First-principles data

## Ca2MnO4 (space group Pbam, orthorhombic), (010)-oriented surface, slab thickness = 13.9 Å
PBEsol results
VBM depth below vacuum: 4.0 eV